silicon-rich hydrogenated amorphous silicon nitride (SiN:H) with 13% H (modelled as Si52N56H16), one N2 molecule, at one cell's lowest site, centred 2.36 Å from the nearest atom of the undisturbed glass, closest contact N to H 2.46 Å | r2SCAN+rVV10 (remark: not checked against measurements; the glass is a bond-switching model; for the intact gas, which may also react with the glass) | solution energy (from the free gas, negative if bound): -0.16 eV | zero-point correction to the solution energy: 0.03 eV
amorphous In-Zn oxide (In:Zn = 1:2), Zn atom (neighbours O at 1.91, 1.99, 2.00 and 2.10 Å; nearest metal Zn at 2.84 Å), defect-free, quenched sample 4 | HSE06 ΔSCF on r2SCAN geometries (remark: not checked against measurements; a learned potential made the glass) | core-level Zn 2p binding-energy shift (relative to its element's mean in the defect-free film): 0.06 eV
amorphous InGaZnO4 of low density (4.75 g/cm³), Zn atom (neighbours O at 1.94, 1.97 and 2.10 Å; nearest metal Ga at 2.76 Å; 4.22 Å from the defect) at an O vacancy holding one H (charge 0; as H on metal; the missing O was bonded to 3 In; nearest metals In at 2.2 Å, In at 2.3 Å, In at 2.4 Å, Zn at 3.2 Å and In at 3.7 Å) | DFT (r2SCAN) (remark: not checked against measurements; a learned potential made the glass; it may ionize in a larger cell; the isotropic part lacks core polarization; this form is never the stable one in HSE06) | isotropic ⁶⁷Zn hyperfine coupling: 481 MHz | principal ⁶⁷Zn hyperfine value (smallest in size): 469 MHz | principal ⁶⁷Zn hyperfine value (middle in size): 471 MHz | principal ⁶⁷Zn hyperfine value (largest in size): 501 MHz
amorphous mixed oxide of indium, gallium and zinc in the atomic proportions 2:1:3, O atom (bonded to 1 In and 4 Zn; 2.98 Å from the defect) at an O vacancy with one H 2.6 Å away (charge -1; as H on metal; the missing O was bonded to 3 In and 1 Zn; the metals nearest to the vacant site are In at 1.8 Å, Zn at 2.3 Å, In at 2.3 Å, In at 2.6 Å and Zn at 2.8 Å) | HSE06 on r2SCAN geometries (remark: such values missed their lab check; a learned potential made the glass; it may ionize in a larger cell; metals trap two of the electrons, and in HSE06 such forms are almost never as stable as charge +1) | quadrupole coupling C_Q of ¹⁷O: -1.34 MHz